HISS predicts that a (100)-oriented film of Pd4Au4Bi (approximately 9 Å thick, indexed in the ordered unit cell, with Cd on the outermost Au sites) has a calculated energy gap of 0.00 eV.